Calculated properties

Compound	System	Functional	Remark	Minimum H ion energy to give the threshold recoil (for any lasting damage) [eV]	Minimum He ion energy to give the threshold recoil (for any lasting damage) [eV]	Minimum B ion energy to give the threshold recoil (for any lasting damage) [eV]	Minimum F ion energy to give the threshold recoil (for any lasting damage) [eV]	Minimum Ar ion energy to give the threshold recoil (for any lasting damage) [eV]	Minimum As ion energy to give the threshold recoil (for any lasting damage) [eV]
WSe2 (tungsten selenide)	primary knock-on tungsten atom, 2H polytype, 6-fold Se-coordinated, 150-atom supercell at 0 K, r2SCAN+rVV10 lattice constants, recoil along [-1 0.5 0.5 0.29], 24° from the nearest bond direction, impact parameter 1.0 Å to the Se atom 2.3 Å ahead	r2SCAN molecular dynamics	not checked against measurements; from the kinematics of one head-on collision with a free atom	1580	410	163	101	58.3	41.6